Simulation summary

monoclinic GeSSe<sub>2</sub>Y<sub>4</sub> [P2/m] was studied in r2SCAN, where its unscreened plasma frequency equals 4.14 eV, its r.m.s. Fermi speed equals 6.89 ×10⁵ m/s, its ρλ equals 20.6 ×10⁻¹⁶ Ω m², its ω<sub>p</sub>,min equals 3.68 eV, its ħω_p (max) equals 4.53 eV and its resistivity scaling figure of merit ρλ for the best axis equals 18.0 ×10⁻¹⁶ Ω m².
trigonal Se<sub>3</sub>SrY<sub>2</sub> [P-3m1] was studied in r2SCAN+rVV10, where its unscreened plasma frequency equals 3.24 eV, its r.m.s. Fermi speed equals 5.36 ×10⁵ m/s, its ρλ equals 28.1 ×10⁻¹⁶ Ω m², its ω<sub>p</sub>,min equals 1.86 eV, its ħω_p (max) equals 3.74 eV and its resistivity scaling figure of merit ρλ for the best axis equals 21.4 ×10⁻¹⁶ Ω m².
orthorhombic Au<sub>2</sub>GeMgSr [Imm2] was studied in r2SCAN, where its unscreened plasma frequency equals 5.08 eV, its r.m.s. Fermi speed equals 6.94 ×10⁵ m/s, its ρλ equals 14.2 ×10⁻¹⁶ Ω m², its ω<sub>p</sub>,min equals 3.60 eV, its ħω_p (max) equals 5.75 eV and its resistivity scaling figure of merit ρλ for the best axis equals 10.6 ×10⁻¹⁶ Ω m².
Within r2SCAN, ScPt3Zn2 [P4/mmm] is found to have an unscreened plasma frequency of 4.66 eV, a r.m.s. Fermi speed of 6.39 ×10⁵ m/s, a ρλ of 16.1 ×10⁻¹⁶ Ω m², an ω<sub>p</sub>,min of 4.51 eV, a ħω_p (max) of 4.95 eV and a resistivity scaling figure of merit ρλ for the best axis of 15.4 ×10⁻¹⁶ Ω m².
Within r2SCAN+rVV10, Y4As3Te [Pmmm] is found to have an unscreened plasma frequency of 3.64 eV, a r.m.s. Fermi speed of 7.55 ×10⁵ m/s, a ρλ of 28.6 ×10⁻¹⁶ Ω m², an ω<sub>p</sub>,min of 3.31 eV, a ħω_p (max) of 3.84 eV and a resistivity scaling figure of merit ρλ for the best axis of 26.0 ×10⁻¹⁶ Ω m².
Within r2SCAN, orthorhombic HoNiGe$_{3}$ [Cmmm, orthorhombic] is found to have an unscreened plasma frequency of 4.17 eV, a r.m.s. Fermi speed of 6.97 ×10⁵ m/s, a ρλ of 21.2 ×10⁻¹⁶ Ω m², an ω<sub>p</sub>,min of 2.58 eV, a ħω_p (max) of 4.86 eV and a resistivity scaling figure of merit ρλ for the best axis of 15.8 ×10⁻¹⁶ Ω m².
Within r2SCAN, orthorhombic Ag<sub>6</sub>AuZn [Amm2] is found to have an unscreened plasma frequency of 7.86 eV, a r.m.s. Fermi speed of 12.3 ×10⁵ m/s, a ρλ of 10.2 ×10⁻¹⁶ Ω m², an ω<sub>p</sub>,min of 7.58 eV, a ħω_p (max) of 8.36 eV and a resistivity scaling figure of merit ρλ for the best axis of 9.35 ×10⁻¹⁶ Ω m².
hexagonal InN<sub>2</sub>Ti<sub>4</sub>Zn [P-6m2] was studied in r2SCAN, where its unscreened plasma frequency equals 2.45 eV, its r.m.s. Fermi speed equals 2.43 ×10⁵ m/s, its ρλ equals 22.4 ×10⁻¹⁶ Ω m², its ω<sub>p</sub>,min equals 1.99 eV, its ħω_p (max) equals 2.65 eV and its resistivity scaling figure of merit ρλ for the best axis equals 19.9 ×10⁻¹⁶ Ω m².
CaLaSn [I4/mmm] was studied in r2SCAN, where its unscreened plasma frequency equals 0.88 eV, its r.m.s. Fermi speed equals 2.04 ×10⁵ m/s, its ρλ equals 143 ×10⁻¹⁶ Ω m², its ω<sub>p</sub>,min equals 0.73 eV, its ħω_p (max) equals 0.95 eV and its resistivity scaling figure of merit ρλ for the best axis equals 131 ×10⁻¹⁶ Ω m².
orthorhombic Cu<sub>4</sub>Sc<sub>3</sub>Si<sub>4</sub> [Immm] was studied in r2SCAN, where its unscreened plasma frequency equals 3.51 eV, its r.m.s. Fermi speed equals 4.35 ×10⁵ m/s, its ρλ equals 18.7 ×10⁻¹⁶ Ω m², its ω<sub>p</sub>,min equals 2.01 eV, its ħω_p (max) equals 4.38 eV and its resistivity scaling figure of merit ρλ for the best axis equals 11.7 ×10⁻¹⁶ Ω m².
tetragonal Al<sub>4</sub>Fe<sub>2</sub>Sc [I4/mmm] was studied in r2SCAN, where its unscreened plasma frequency equals 2.33 eV, its r.m.s. Fermi speed equals 2.38 ×10⁵ m/s, its ρλ equals 25.1 ×10⁻¹⁶ Ω m², its ω<sub>p</sub>,min equals 1.97 eV, its ħω_p (max) equals 2.50 eV and its resistivity scaling figure of merit ρλ for the best axis equals 22.4 ×10⁻¹⁶ Ω m².
Within r2SCAN, monoclinic CuPt<sub>3</sub>Y<sub>4</sub> [Pm] is found to have an unscreened plasma frequency of 3.37 eV, a r.m.s. Fermi speed of 3.95 ×10⁵ m/s, a ρλ of 18.1 ×10⁻¹⁶ Ω m², an ω<sub>p</sub>,min of 2.71 eV, a ħω_p (max) of 3.75 eV and a resistivity scaling figure of merit ρλ for the best axis of 14.9 ×10⁻¹⁶ Ω m².
orthorhombic Ca<sub>5</sub>In<sub>2</sub> [Ibam] was studied in r2SCAN, where its unscreened plasma frequency equals 1.20 eV, its r.m.s. Fermi speed equals 2.53 ×10⁵ m/s, its ρλ equals 103 ×10⁻¹⁶ Ω m², its ω<sub>p</sub>,min equals 0.89 eV, its ħω_p (max) equals 1.34 eV and its resistivity scaling figure of merit ρλ for the best axis equals 76.7 ×10⁻¹⁶ Ω m².
Within r2SCAN, tetragonal Ca<sub>5</sub>Ge<sub>2</sub>Si [I4/mcm] is found to have an unscreened plasma frequency of 0.78 eV, a r.m.s. Fermi speed of 1.83 ×10⁵ m/s, a ρλ of 180 ×10⁻¹⁶ Ω m², an ω<sub>p</sub>,min of 0.75 eV, a ħω_p (max) of 0.80 eV and a resistivity scaling figure of merit ρλ for the best axis of 162 ×10⁻¹⁶ Ω m².
Within r2SCAN, rhombohedral C<sub>2</sub>NbTi<sub>3</sub> [R-3m] is found to have an unscreened plasma frequency of 3.77 eV, a r.m.s. Fermi speed of 3.09 ×10⁵ m/s, a ρλ of 11.8 ×10⁻¹⁶ Ω m², an ω<sub>p</sub>,min of 3.65 eV, a ħω_p (max) of 3.83 eV and a resistivity scaling figure of merit ρλ for the best axis of 11.5 ×10⁻¹⁶ Ω m².
In8GaBi6 [R-3] was studied in r2SCAN+rVV10, where its unscreened plasma frequency equals 4.20 eV, its r.m.s. Fermi speed equals 8.05 ×10⁵ m/s, its ρλ equals 23.9 ×10⁻¹⁶ Ω m², its ω<sub>p</sub>,min equals 3.95 eV, its ħω_p (max) equals 4.32 eV and its resistivity scaling figure of merit ρλ for the best axis equals 21.9 ×10⁻¹⁶ Ω m².
Within r2SCAN, Tb [R-3m] is found to have an unscreened plasma frequency of 3.07 eV, a r.m.s. Fermi speed of 3.72 ×10⁵ m/s, a ρλ of 20.6 ×10⁻¹⁶ Ω m², an ω<sub>p</sub>,min of 2.09 eV, a ħω_p (max) of 3.45 eV and a resistivity scaling figure of merit ρλ for the best axis of 17.0 ×10⁻¹⁶ Ω m².
Within r2SCAN, trigonal AgIn<sub>2</sub>La<sub>3</sub> [P-3m1] is found to have an unscreened plasma frequency of 2.12 eV, a r.m.s. Fermi speed of 2.41 ×10⁵ m/s, a ρλ of 33.0 ×10⁻¹⁶ Ω m², an ω<sub>p</sub>,min of 1.74 eV, a ħω_p (max) of 2.29 eV and a resistivity scaling figure of merit ρλ for the best axis of 29.9 ×10⁻¹⁶ Ω m².
Within r2SCAN, Ca3Ag7Ge4 [Imm2] is found to have an unscreened plasma frequency of 3.49 eV, a r.m.s. Fermi speed of 5.82 ×10⁵ m/s, a ρλ of 25.5 ×10⁻¹⁶ Ω m², an ω<sub>p</sub>,min of 2.48 eV, a ħω_p (max) of 4.58 eV and a resistivity scaling figure of merit ρλ for the best axis of 15.7 ×10⁻¹⁶ Ω m².
orthorhombic AlPd<sub>2</sub>Sr<sub>2</sub> [Fdd2] was studied in r2SCAN, where its unscreened plasma frequency equals 2.44 eV, its r.m.s. Fermi speed equals 3.13 ×10⁵ m/s, its ρλ equals 30.3 ×10⁻¹⁶ Ω m², its ω<sub>p</sub>,min equals 1.98 eV, its ħω_p (max) equals 2.91 eV and its resistivity scaling figure of merit ρλ for the best axis equals 21.7 ×10⁻¹⁶ Ω m².
Within r2SCAN, rhombohedral CuGaSc<sub>4</sub>Zn<sub>2</sub> [R-3m] is found to have an unscreened plasma frequency of 3.91 eV, a r.m.s. Fermi speed of 4.01 ×10⁵ m/s, a ρλ of 13.7 ×10⁻¹⁶ Ω m², an ω<sub>p</sub>,min of 3.89 eV, a ħω_p (max) of 3.94 eV and a resistivity scaling figure of merit ρλ for the best axis of 13.6 ×10⁻¹⁶ Ω m².
Within r2SCAN+rVV10, orthorhombic AsBi<sub>3</sub> [Pmm2] is found to have an unscreened plasma frequency of 1.94 eV, a r.m.s. Fermi speed of 7.74 ×10⁵ m/s, a ρλ of 117 ×10⁻¹⁶ Ω m², an ω<sub>p</sub>,min of 0.96 eV, a ħω_p (max) of 3.02 eV and a resistivity scaling figure of merit ρλ for the best axis of 55.8 ×10⁻¹⁶ Ω m².
Within r2SCAN, monoclinic Ag<sub>2</sub>Ga<sub>3</sub>La<sub>2</sub> [C2/m] is found to have an unscreened plasma frequency of 3.30 eV, a r.m.s. Fermi speed of 3.98 ×10⁵ m/s, a ρλ of 19.7 ×10⁻¹⁶ Ω m², an ω<sub>p</sub>,min of 2.95 eV, a ħω_p (max) of 3.64 eV and a resistivity scaling figure of merit ρλ for the best axis of 16.2 ×10⁻¹⁶ Ω m².
Within r2SCAN+rVV10, trigonal Co<sub>2</sub>La<sub>6</sub>Pt [P-31m] is found to have an unscreened plasma frequency of 3.06 eV, a r.m.s. Fermi speed of 3.64 ×10⁵ m/s, a ρλ of 20.4 ×10⁻¹⁶ Ω m², an ω<sub>p</sub>,min of 2.97 eV, a ħω_p (max) of 3.23 eV and a resistivity scaling figure of merit ρλ for the best axis of 17.8 ×10⁻¹⁶ Ω m².
Au4Al [I4/m] was studied in r2SCAN, where its unscreened plasma frequency equals 7.54 eV, its r.m.s. Fermi speed equals 12.2 ×10⁵ m/s, its ρλ equals 10.9 ×10⁻¹⁶ Ω m², its ω<sub>p</sub>,min equals 7.26 eV, its ħω_p (max) equals 8.07 eV and its resistivity scaling figure of merit ρλ for the best axis equals 9.42 ×10⁻¹⁶ Ω m².
CaNiIn2 [Cmcm] was studied in r2SCAN, where its unscreened plasma frequency equals 4.52 eV, its r.m.s. Fermi speed equals 6.01 ×10⁵ m/s, its ρλ equals 15.2 ×10⁻¹⁶ Ω m², its ω<sub>p</sub>,min equals 3.72 eV, its ħω_p (max) equals 5.11 eV and its resistivity scaling figure of merit ρλ for the best axis equals 12.5 ×10⁻¹⁶ Ω m².
Y6Se2S3 [R-3m] was studied in r2SCAN, where its unscreened plasma frequency equals 3.50 eV, its r.m.s. Fermi speed equals 4.68 ×10⁵ m/s, its ρλ equals 20.5 ×10⁻¹⁶ Ω m², its ω<sub>p</sub>,min equals 2.81 eV, its ħω_p (max) equals 3.80 eV and its resistivity scaling figure of merit ρλ for the best axis equals 18.1 ×10⁻¹⁶ Ω m².
Within r2SCAN, monoclinic AgAu<sub>2</sub>Ba<sub>8</sub>Ni [P2/m] is found to have an unscreened plasma frequency of 2.04 eV, a r.m.s. Fermi speed of 3.07 ×10⁵ m/s, a ρλ of 39.9 ×10⁻¹⁶ Ω m², an ω<sub>p</sub>,min of 1.80 eV, a ħω_p (max) of 2.20 eV and a resistivity scaling figure of merit ρλ for the best axis of 33.6 ×10⁻¹⁶ Ω m².
tetragonal CrW<sub>4</sub> [I4/m] was studied in r2SCAN, where its unscreened plasma frequency equals 6.31 eV, its r.m.s. Fermi speed equals 7.12 ×10⁵ m/s, its ρλ equals 9.34 ×10⁻¹⁶ Ω m², its ω<sub>p</sub>,min equals 6.25 eV, its ħω_p (max) equals 6.43 eV and its resistivity scaling figure of merit ρλ for the best axis equals 9.04 ×10⁻¹⁶ Ω m².
orthorhombic In<sub>3</sub>MgY<sub>2</sub> [Fmmm] was studied in r2SCAN, where its unscreened plasma frequency equals 3.33 eV, its r.m.s. Fermi speed equals 4.75 ×10⁵ m/s, its ρλ equals 23.1 ×10⁻¹⁶ Ω m², its ω<sub>p</sub>,min equals 3.00 eV, its ħω_p (max) equals 3.57 eV and its resistivity scaling figure of merit ρλ for the best axis equals 20.4 ×10⁻¹⁶ Ω m².
Within r2SCAN, trigonal Au<sub>2</sub>MgSi<sub>2</sub>Sr [P-3m1] is found to have an unscreened plasma frequency of 4.66 eV, a r.m.s. Fermi speed of 7.00 ×10⁵ m/s, a ρλ of 16.6 ×10⁻¹⁶ Ω m², an ω<sub>p</sub>,min of 3.99 eV, a ħω_p (max) of 4.96 eV and a resistivity scaling figure of merit ρλ for the best axis of 15.4 ×10⁻¹⁶ Ω m².
orthorhombic CoNi<sub>2</sub>S<sub>4</sub> [Imma] was studied in r2SCAN, where its unscreened plasma frequency equals 3.01 eV, its r.m.s. Fermi speed equals 3.34 ×10⁵ m/s, its ρλ equals 19.3 ×10⁻¹⁶ Ω m², its ω<sub>p</sub>,min equals 2.95 eV, its ħω_p (max) equals 3.05 eV and its resistivity scaling figure of merit ρλ for the best axis equals 18.2 ×10⁻¹⁶ Ω m².